Simulation summary

| compound | space group | system | theory | remark | result | expt. |
|---|---|---|---|---|---|---|
| monoclinic Pt3 Sn1 Te8 | #10 | (010) plane strained biaxially by -3% | DFT (PBEsol) | doubtful: it relaxed to a cell whose proportions differ from the given one's by over 8% | density of states within about 0.4 eV of the Fermi level 0.377 states/eV per atom; energy relative to the unstrained cell 18.02 meV/atom; mean in-plane stress, positive in tension -4.041 GPa | - |
| Fe2CoMn3 | P2/m | at 8 GPa | v2-sregTM | - | density of states within about 0.4 eV of the Fermi level 1.084 states/eV per atom; largest spin moment on one atom 1.414 μB | - |
| orthorhombic Ag3 Cu4 Hf4 Pd1 | #42 | - | SOGGA | - | density of states within about 0.4 eV of the Fermi level 0.456 states/eV per atom | - |
| UBi2 | Pnma | - | HSE12s | - | density of states within about 0.4 eV of the Fermi level 0.346 states/eV per atom; spin polarisation near the Fermi level 45.32 %; largest spin moment on one atom 2.075 μB | UBi2 (P4/nmm): ordered moment = 2.1 μB (for U, 80 K) |
| tetragonal B1 Ga1 Ta4 | #124 | - | rSCAN | - | density of states within about 0.4 eV of the Fermi level 0.456 states/eV per atom | - |
| tetragonal Al1 Ni5 Re1 | #123 | - | DFT-LDA | - | density of states within about 0.4 eV of the Fermi level 0.882 states/eV per atom | - |
| orthorhombic Au1 Ba2 Co1 N2 | #47 | at the lattice parameters of Ba2CoCuN2 | hybrid DFT (HSE06) | - | density of states within about 0.4 eV of the Fermi level 0.118 states/eV per atom; spin polarisation near the Fermi level -30.70 %; largest spin moment on one atom 1.778 μB | - |
| YRu3AlSn | P63/mmc | - | DFT (PBEsol) | - | density of states within about 0.4 eV of the Fermi level 1.137 states/eV per atom; energy relative to the P-6m2 order 21.57 meV/atom | - |
| orthorhombic Ge2 Hf1 Ru4 Si2 Zr2 | #71 | - | BLYP | - | density of states within about 0.4 eV of the Fermi level 0.635 states/eV per atom | - |
| cubic Fe1 Ga1 Mn1 Ti1 | #215 | - | DFT (r2SCAN) | doubtful | density of states within about 0.4 eV of the Fermi level 0.595 states/eV per atom; spin polarisation near the Fermi level -16.19 %; largest spin moment on one atom 3.365 μB | - |
| monoclinic In3 Mo2 O12 W1 | #12 | at the lattice parameters of Mo2WAl3O12 | DFT (r2SCAN) | - | density of states within about 0.4 eV of the Fermi level 0.197 states/eV per atom | - |
| rhombohedral C1 Ge5 Pb1 Si4 Sn1 | #146 | (0001) plane strained biaxially by +2.4% | DFT (r2SCAN) | - | density of states within about 0.4 eV of the Fermi level 0.115 states/eV per atom; energy relative to the unstrained cell 12.12 meV/atom; mean in-plane stress, positive in tension 3.785 GPa | - |
| TcPdO4 | P21/c | +3% biaxial strain in the (001) plane | DFT (r2SCAN) | - | density of states within about 0.4 eV of the Fermi level 0.532 states/eV per atom; mean in-plane stress, positive in tension 6.412 GPa | - |
| HfRhP | Pnma | +1.5% biaxial strain in the (001) plane | r2SCAN+SOC | - | density of states within about 0.4 eV of the Fermi level 0.198 states/eV per atom; energy relative to the unstrained cell 7.738 meV/atom; mean in-plane stress, positive in tension 5.422 GPa | - |
| tetragonal Al12 Cu2 La1 Sr1 | #139 | - | DFT (PBEsol) | - | density of states within about 0.4 eV of the Fermi level 0.294 states/eV per atom | - |
| Ba3Tl2O6 | I4/mmm | on the lattice of Ba3In2O6 | DFT (PBEsol) | - | density of states within about 0.4 eV of the Fermi level 0.070 states/eV per atom | - |